First-principles data

Formula & Symmetry & Theory & Enthalpy of formation [eV atom⁻¹] \\
\hline
rhombohedral CdRu₂Ba & R3̄m, no. 166 & rMS-RPBEl & 0.37 \\